According to DFT (r2SCAN), Sr2CuAu4Ga3 in P-4m2 has a mean atoms-in-molecules (AIM) charge on Sr of 1.45 e, a mean atoms-in-molecules (AIM) charge on Cu of 0.05 e, a mean atoms-in-molecules (AIM) charge on Au of -1.00 e and a mean atoms-in-molecules (AIM) charge on Ga of 0.35 e.

At the r2SCAN+U level, CsCuRu2O8 in R-3 shows a mean atoms-in-molecules (AIM) charge on Cs of 0.92 e, a mean atoms-in-molecules (AIM) charge on Cu of 1.19 e, a mean atoms-in-molecules (AIM) charge on Ru of 2.20 e and a mean atoms-in-molecules (AIM) charge on O of -0.81 e.